Simulation summary

When a freestanding 1.02 nm thick membrane with (100) surface orientation, made of Al3Sc (Pm-3m) (5 atomic planes, top and bottom surfaces terminated by aluminum) is calculated with PBEsol on rescaled r2SCAN geometries (remark: not checked against measurements), the excess energy over the bulk crystal (0 K, surplus atoms referred to Al metal) is 0.283 eV/atom and the excess energy per nominal surface area (0 K, surplus atoms referred to Al metal) is 1.36 J/m².
When a freestanding 2.37 nm thick membrane with (100) surface orientation, made of Mo (Im-3m) (15-layer slab) is calculated with RPBE on rescaled r2SCAN geometries (remark: not checked against measurements), the excess energy over the bulk crystal (0 K) is 0.254 eV/atom and the excess energy per nominal surface area (0 K) is 3.03 J/m².
When a freestanding 1.14 nm thick membrane with (110) surface orientation, made of Cu (Fm-3m) (9-layer slab) is calculated with RPBE on rescaled r2SCAN geometries (remark: not checked against measurements), the excess energy over the bulk crystal (0 K) is 0.171 eV/atom and the excess energy per nominal surface area (0 K) is 1.29 J/m².
We ran r²SCAN on a freestanding [110]-oriented nanowire, 1.47 nm in diameter, of Al (Fm-3m) (30 atoms per unit cell) (remark: not checked against measurements) and found that its excess energy over the bulk crystal (0 K) is 0.289 eV/atom and its excess energy per nominal surface area (0 K) is 1.07 J/m².
When a freestanding [10-10]-oriented nanowire, 0.86 nm in diameter, of Ru (P63/mmc) (20 atoms per unit cell) is calculated with RPBE on rescaled r2SCAN geometries (remark: not checked against measurements), the excess energy over the bulk crystal (0 K) is 1.194 eV/atom and the excess energy per nominal surface area (0 K) is 2.97 J/m².
When a freestanding [110]-oriented nanowire, 0.63 nm in diameter, of Ta (Im-3m) (8 atoms per unit cell) is calculated with r²SCAN (remark: not checked against measurements; magnetic here, unlike the bulk, perhaps spuriously), the excess energy over the bulk crystal (0 K) is 2.068 eV/atom and the excess energy per nominal surface area (0 K) is 2.87 J/m².
We ran PBEsol on rescaled r2SCAN geometries on a freestanding 0.44 nm thick membrane with (11-20) surface orientation, made of WC (P-6m2) (3-layer slab) (remark: not checked against measurements) and found that its excess energy over the bulk crystal (0 K) is 1.247 eV/atom and its excess energy per nominal surface area (0 K) is 4.22 J/m².
We ran RPBE on rescaled r2SCAN geometries on a freestanding [100]-oriented nanowire, 1.35 nm in diameter, of CuAl2 (I4/mcm) (60-atom Al40Cu20 repeat unit) (remark: not checked against measurements; partly reconstructed from the ideal cut) and found that its excess energy over the bulk crystal (0 K) is 0.326 eV/atom and its excess energy per nominal surface area (0 K) is 1.18 J/m².